formula; space group; case; functional; remark; surface energy [J/m2]; experiment
rock-salt AlN (110) surface; -; 4.3 Å slab; DFT (PBEsol); -; 3.76; -
KI; Fm-3m; (001) surface, 17.5 Å film; SevenNet-0 (machine-learned potential); -; 0.07; surface energy 0.139 J/m² ((001) face, extrapolated to 0 K, cleavage or contact angle)
orthorhombic SrZrO3 (100) surface; Pnma, No. 62; 5.8 Å slab; PW91; doubtful: it includes the strain energy of another functional's geometry; 1.15; -
CuPt-ordered In2PAs (11-20) surface; -; 4.2 Å slab; DFT (PBE); doubtful: it includes the strain energy of another functional's geometry; 0.41; -